Simulation summary

formula  theory  remark  result
trigonal ZrS₂ (0001) grown on rhombohedral MgPSe₃ (0001)  r2SCAN+rVV10  -  W_sep 0.288 J m⁻²; minimum distance across the interface d_min 3.73 Å; interface dipole potential 0.0929 eV
tetragonal BaTe₂ (100) grown on hexagonal CdSe (10-10)  r2SCAN+rVV10  -  W_sep 0.837 J m⁻²; minimum distance across the interface d_min 2.79 Å; interface dipole potential -0.302 eV
cubic YN (100) grown on cubic CaO (100)  r2SCAN+rVV10  -  W_sep 2.12 J m⁻²; minimum distance across the interface d_min 2.43 Å; interface dipole potential 1.10 eV
tetragonal BaWO₄ (101) grown on hexagonal MoSe₂ (0001), fit 2  r2SCAN+rVV10  -  W_sep 0.289 J m⁻²; minimum distance across the interface d_min 3.11 Å; interface dipole potential -0.379 eV
monoclinic NbAs₂ (10-1) grown on cubic NdZn (111)  r2SCAN+rVV10  -  W_sep 2.58 J m⁻²; minimum distance across the interface d_min 2.58 Å; ΔΦ (NbAs₂ relative to NdZn) 2.65 eV
Pnma Ni2Ge(001) on P3121 GaPO4(10-10)  r2SCAN+rVV10  this method failed a lab check: work of separation  W_sep 1.07 J m⁻²
Pm-3m LaAlO3(110) on F-43m GaP(110)  r2SCAN+rVV10  -  W_sep 1.62 J m⁻²; minimum distance across the interface d_min 1.96 Å; interface dipole potential -1.86 eV
trigonal SiTe₂ (01-11) grown on orthorhombic CdP₂ (100)  r2SCAN+rVV10  this method failed a lab check: work of separation  W_sep 0.508 J m⁻²
orthorhombic Si₂CN₄ (100) grown on cubic CdSe (110)  r2SCAN+rVV10  -  W_sep 0.612 J m⁻²; minimum distance across the interface d_min 2.23 Å; interface dipole potential 0.212 eV
tetragonal CoPt (100) grown on cubic Na₂Te (110), fit 2  r2SCAN+rVV10  this method failed a lab check: work of separation  W_sep 1.46 J m⁻²
tetragonal Sn (110) grown on cubic TbZn (110)  r2SCAN+rVV10  -  W_sep 2.02 J m⁻²; minimum distance across the interface d_min 2.75 Å; ΔΦ (Sn relative to TbZn) 0.864 eV
GaSe (0001) [P6₃/mmc] grown on rhombohedral Ge₄As₂Te₇ (0001)  r2SCAN+rVV10  -  W_sep 0.235 J m⁻²; minimum distance across the interface d_min 3.73 Å; interface dipole potential -0.0332 eV
P21/m ZrS3(001) on I-42d CuGaS2(110)  r2SCAN+rVV10  -  W_sep 0.314 J m⁻²; minimum distance across the interface d_min 2.37 Å; interface dipole potential -0.626 eV
orthorhombic W₂C (010) grown on orthorhombic BeSiN₂ (010)  r2SCAN+rVV10  this method failed a lab check: work of separation  W_sep 4.01 J m⁻²
tetragonal LaOBr (001) grown on tetragonal Ca₄As₂O (001)  r2SCAN+rVV10  -  W_sep 0.262 J m⁻²; minimum distance across the interface d_min 3.30 Å; interface dipole potential -0.119 eV
cubic PrN (100) grown on cubic La₂Zr₂O₇ (110)  r2SCAN+rVV10  -  W_sep 1.28 J m⁻²; minimum distance across the interface d_min 2.14 Å; interface dipole potential -0.267 eV